DFT results

Crystal & Case & Method & Remark & Integrated IR absorption intensity per cell, polarised along the surface normal [km/mol] \\
\hline
amorphous SiO$_2$ with a surface OH density of 4.1 nm⁻² & band of the Si-O stretch of OH bonded to Hf and Si (mixed with the torsion of OH bonded to Si; 2 modes per cell) at the reacting site before the step O-H* + O-Hf(OH)3* → (O)2Hf(OH)2* + H2O (earlier: HfCl4 binds at O-H and loses Cl as HCl, then H2O replaces the grafted group's Cl with OH, releasing HCl (three times)), lateral cell size 1.5 nm² & rev-vdW-DF2 & not checked against measurements; one small patch, and a learned potential made the glass & 17 \\